| formula | symmetry | system | method | remark | result | experiment |
|---|---|---|---|---|---|---|
| cadmium metasilicate | Pmn21, orthorhombic | on the lattice of ZnSiO3 | PBE | - | average nearest-neighbor distance 1.711 Å; mean Cd-site bond distance (CN = 4) 2.186 Å | - |
| ZrHfGe2O8 | I-4, tetragonal | +2.25% biaxial strain in the (100) plane, other dimensions held | PBEsol | doubtful | hole eff. mass (directional harmonic avg.) 1.322 mₑ | - |
| Ni2PtGeSi2 | Pmm2, orthorhombic | at 4 GPa | PBE | - | mean atomic volume 13 Å³/atom | - |
| ordered AlAs0.25P0.75 | P-43m, cubic | - | SevenNet-0 (machine-learned potential) | - | Hill-averaged shear modulus GH 33.78 GPa; modulus of elasticity (Hill average) 89.65 GPa; stiffness matrix element C11 118.2 GPa; stiffness matrix element C12 70.30 GPa; stiffness matrix element C44 42.55 GPa; Poisson's ratio (Hill) 0.327 | - |
| PbTi2SnO6 | P4/mmm | at 4.5 GPa | HSE06 | - | calculated min. direct gap 2.242 eV | - |
| ordered Cd0.5Mg0.5Te | P3m1, trigonal | - | PBE | - | conduction-band effective mass 0.11 mₑ | - |
| TaCr4CN4 | P3m1 | on the lattice of TaNb4CN4 | revPBE | - | magnetization M 0.7 μB per atom | - |
| PbSi4C4Sn | P3m1, trigonal | - | PBE | - | density 5.337 g/cm3; average nearest-neighbor distance 2.005 Å; a 3.209 Å; unit-cell edge length c 16.96 Å; mean Pb-site bond distance (CN = 4) 3.112 Å | - |
| Ga9Co2K | P6/mmm, hexagonal | - | MACE-MPA-0 (machine-learned potential) | - | Hill-averaged shear modulus GH 29.58 GPa; modulus of elasticity (Hill average) 75.89 GPa; stiffness matrix element C11 104.0 GPa; stiffness matrix element C12 53.39 GPa; stiffness matrix element C13 34.24 GPa; stiffness matrix element C33 81.78 GPa | - |
| ReMoO6 | P4/mmm | - | LDA | - | mean atomic volume 13 Å³/atom | - |
| AlCuTi | I4mm, tetragonal | on the lattice of NiCuAl | PBEsol | - | electronic density of states near the Fermi level (within about 0.2 eV) 0.663 states/eV per atom; average Fermi velocity 3.001 10⁵ m/s; Hill-averaged shear modulus GH 49.02 GPa; modulus of elasticity (Hill average) 138.4 GPa; stiffness matrix element C11 257.7 GPa; stiffness matrix element C12 252.4 GPa | - |
| PtAsCu6 | Fm-3m, cubic | - | PBE | - | bulk modulus 144 GPa | - |
| dilithium sulfide | Fm-3m, cubic | - | PET-OMat-S (machine-learned potential) | - | lowest ω_opt(Γ) (< 0 if imaginary) 322.9 cm-1 | - |
| Pb2Ga2ZrSr | Amm2, orthorhombic | - | PBE | - | density 7.408 g/cm3; average nearest-neighbor distance 2.957 Å; a 4.357 Å; unit cell dimension b 4.395 Å; unit-cell edge length c 17.15 Å; mean Sr-site bond distance (CN = 12) 3.601 Å | - |
| c-hafnium(IV) oxide | - | - | GW (G0W0@PBE) | - | calculated min. direct gap 5.273 eV | HfO2 (phase not stated): smallest direct gap 5.9 eV |
| ZrMoO5 | Pm | +1% biaxial strain in the (010) plane | PBEsol | - | hole eff. mass (directional harmonic avg.) 1.898 mₑ; E(ε) − E(0) 2.302 meV per atom; mean in-plane stress (negative in compression) 3.034 GPa | - |
| AlZn3Na | P6/mmm, hexagonal | - | PBE | doubtful | electronic density of states near the Fermi level (within about 0.2 eV) 0.347 states/eV per atom | - |
| Ga2In2P3As | R3m, rhombohedral | -1.5% uniaxial strain along [0001] | r²SCAN | - | mean atomic volume 23 Å³/atom | - |
| CdSnS2 | P-6m2 | - | rSCAN | doubtful: it includes the strain energy of another functional's geometry | E_form -0.4 eV/atom | - |
| Tl2Cs2I3Cl3 | R3m, rhombohedral | +1% biaxial strain in the (0001) plane | PBEsol | - | a 8.379 Å; unit-cell edge length c 19.83 Å; density 4.799 g/cm3; average nearest-neighbor distance 2.992 Å; shortest I–neighbor distance in the first coordination shell 2.938 Å; first-shell I bond distance (max.) 3.301 Å | - |
| strontium hafnium oxide | Imma, orthorhombic | - | PBE | - | relative total energy (I4/mcm phase taken as zero) -3.36 meV per atom | - |
| antifluorite dipotassium telluride | - | - | PBE0@PBE | - | calculated VBM–CBM gap 3.6 eV | - |
| W3S5Se | - | sheet | PBEsol | - | E_form -0.9 eV/atom | - |
| PbNbPCl | - | 2D sheet | PBE | - | average nearest-neighbor distance 2.560 Å; thickness excluding van der Waals radii 5.943 Å; a 3.359 Å; mean Nb-site bond distance (CN = 6) 2.525 Å | - |